Calculated properties

Ti₄MoNi [P4/mmm]
functional: DFT (PBEsol)
DOS within ~0.4 eV of E_F: 1.350 states/eV per atom

TaMoS₃Te [Pm], neutral vacancy on the Ta sublattice (4-fold site), 24-atom simulation cell
functional: rVV10
DOS within ~0.4 eV of E_F: 0.273 states/eV per atom

Ti₆InSb₂ [P-62m]
functional: HSE06 hybrid DFT
DOS within ~0.4 eV of E_F: 0.413 states/eV per atom

BaCa₃Pd₈ [P3m1], Y dopant on a Ca site (next to 4 Ca and 12 Pd), 1 out of 9
functional: HSEsol
DOS within ~0.4 eV of E_F: 0.257 states/eV per atom

TiAu₂Cu [P4/mmm]
functional: r2SCAN meta-GGA
DOS within ~0.4 eV of E_F: 0.509 states/eV per atom
spin polarization near the Fermi level: 25.85 %
largest local magnetic moment (spin contribution): 0.749 Bohr magnetons

TiMo₂TaSi₄ [Pmm2], neutral vacancy on the Si sublattice (next to 4 Mo, 6 Si, 1 Ta and 1 Ti), 32-atom simulation cell
functional: DFT (PBEsol)
DOS within ~0.4 eV of E_F: 0.549 states/eV per atom

Sn₂SSe₂Te [Imm2], In dopant on a Sn site (next to 1 S, 3 Se and 2 Te), 1 out of 12
functional: HSE06 hybrid DFT
DOS within ~0.4 eV of E_F: 0.102 states/eV per atom

ScTi₂Co₃ [P4/mmm], Fe dopant on a Co site (13-fold site), 1 out of 12
functional: r2SCAN meta-GGA
remark: doubtful
DOS within ~0.4 eV of E_F: 0.434 states/eV per atom
spin polarization near the Fermi level: 58.98 %
net spin magnetization integrated over the cell: 7.355 Bohr magnetons
largest local magnetic moment (spin contribution): 1.385 Bohr magnetons

Mn₄AlC₂As [P-6m2]
functional: DFT (PBEsol)
DOS within ~0.4 eV of E_F: 0.661 states/eV per atom
spin polarization near the Fermi level: -12.05 %
largest local magnetic moment (spin contribution): 1.655 Bohr magnetons

Mg₃Pd₄Al₂ [P-3m1]
functional: r²SCAN+SOC
DOS within ~0.4 eV of E_F: 0.358 states/eV per atom

SnSTe [C2], neutral vacancy on the S sublattice (site 2 of 2), 24-atom simulation cell
functional: r²SCAN+SOC
DOS within ~0.4 eV of E_F: 0.251 states/eV per atom

Mo₉NiSi₆ [C2], neutral vacancy on the Mo sublattice (6-fold site), 32-atom simulation cell
functional: SOGGA11
DOS within ~0.4 eV of E_F: 0.556 states/eV per atom